LDA predicts that zinc-blende CdS(110) surface (6.2-Å-thick slab) (remark: doubtful: it includes the strain energy of another functional's geometry) has a surface formation energy of 0.6 J m⁻². PBE gives the (0001) surface of MoPb2 (P6222) (12.6 Å film) (remark: doubtful: it includes the strain energy of another functional's geometry) a surface formation energy of 0.5 J m⁻². PBEsol gives the (001) surface of Ba2ZnO3 (C2/c) (18.7 Å film) a surface formation energy of 0.8 J m⁻². PBE predicts that fluorite-type Al2Cu(110) surface (Fm-3m) (8.2-Å-thick slab) has a surface formation energy of 1.3 J m⁻².